{"formula": "amorphous SiO2 with 4.1 OH per nm²", "case": "reaction O-[C3H9Si]* + Ta(NtBu)(NMe2)3 → O-Ta(NtBu)(NMe2)2* + [C3H9Si]NMe2 (Ta(NtBu)(NMe2)3 = (tert-butylimido)tris(dimethylamido)tantalum) at a full inhibitor layer of (dimethylamino)trimethylsilane (bound by SiMe3(NMe2) + H* → SiC3H9* + C2H7N; 2.8 per nm²), 1.45 nm² cell, gas at 10 Pa", "xc": "transition-state theory on r2SCAN+rVV10", "remark": "not checked against measurements; from a constrained structure, not a true saddle; one patch of a glass that a learned potential made; the slab has a lower form; with estimated vibrations", "log10 of the prefactor of the reaction from the adsorbed state in s⁻¹ (250 °C)": 11.7, "log10 of the rate constant of the reaction from the adsorbed state in s⁻¹ (250 °C)": -13.8}
{"formula": "clean (111) facet of Cu", "case": "reaction [C8H20NSi]* + HfCl4 → Cl* + [C8H20NSi]HfCl3* at a full inhibitor layer of butyl(dimethylamino)dimethylsilane (bound by SiMe2(nBu)(NMe2) → SiC8H20N* + ½ H2; 1.3 per nm²), 1.48 nm² surface unit cell, gas-phase pressure of 10 Pa", "xc": "transition-state theory on r2SCAN+rVV10", "remark": "not checked against measurements; with estimated vibrations", "log10 of the prefactor of the reaction from the adsorbed state in s⁻¹ (250 °C)": 12.7, "log10 of the rate constant of the reaction from the adsorbed state in s⁻¹ (250 °C)": 2.1}
{"formula": "clean (110) facet of W", "case": "reaction Hf(OiPr)4 → Hf(OiPr)3* + OiPr* (Hf(OiPr)4 = tetraisopropoxohafnium) at a full inhibitor layer of aniline (bound by aniline → C6H6N* + ½ H2; 2.7 per nm²), 1.48 nm² surface unit cell, gas-phase pressure of 10 Pa", "xc": "transition-state theory on r2SCAN+rVV10", "remark": "not checked against measurements; with estimated vibrations", "log10 of the prefactor of the reaction from the adsorbed state in s⁻¹ (250 °C)": 10.3, "log10 of the rate constant of the reaction from the adsorbed state in s⁻¹ (250 °C)": -2.4}
{"formula": "a-HfO₂ with an OH site density of 6.7 sites/nm²", "case": "reaction [C6H6N]* + Hf(NO3)4 → NO3* + [C6H6N]Hf(NO3)3 at a full inhibitor layer of aniline (bound by aniline + OH* → C6H6N* + H2O; 4.2 per nm²), less one molecule per cell,, 1.19 nm² surface unit cell, gas-phase pressure of 10 Pa", "xc": "transition-state theory on r2SCAN+rVV10", "remark": "not checked against measurements; from a constrained structure, not a true saddle; one patch of a glass that a learned potential made; with estimated vibrations", "log10 of the prefactor of the reaction from the adsorbed state in s⁻¹ (250 °C)": 10.1, "log10 of the rate constant of the reaction from the adsorbed state in s⁻¹ (250 °C)": 1.7}
{"formula": "clean (0001) facet of Ru", "case": "reaction Hf(NMe2)4 → C8H23HfN4* + H* (by C-H scission; Hf(NMe2)4 = tetrakis(dimethylamido)hafnium) at a full inhibitor layer of octylphosphonic acid (bound by OctPO3H2 → PC8H18O3* + ½ H2; 5.7 per nm²), 1.57 nm² surface unit cell, gas-phase pressure of 10 Pa", "xc": "transition-state theory on r2SCAN+rVV10", "remark": "not checked against measurements; a structure isn't fully relaxed; a surface atom is drawn up, over an unknown barrier; from a constrained structure, not a true saddle; with estimated vibrations", "log10 of the prefactor of the reaction from the adsorbed state in s⁻¹ (250 °C)": 8.6, "log10 of the rate constant of the reaction from the adsorbed state in s⁻¹ (250 °C)": -84.8}
{"formula": "pristine TiN(100)", "case": "reaction MoCl5 → MoCl4* + Cl* at a full inhibitor layer of p-toluidine (bound by toluidine → C7H8N* + ½ H2; 5.6 per nm²), less one molecule per cell,, 1.78 nm² surface unit cell, gas-phase pressure of 10 Pa", "xc": "transition-state theory on r2SCAN+rVV10", "remark": "not checked against measurements; each molecule is taken to wait as the bound ion; from a constrained structure, not a true saddle; the adsorbed precursor is ionized, so this holds only at about one per cell; the top may be a constrained point on the way into the layer; with estimated vibrations", "log10 of the prefactor of the reaction from the adsorbed state in s⁻¹ (400 °C)": 11.2, "log10 of the rate constant of the reaction from the adsorbed state in s⁻¹ (400 °C)": -6.1}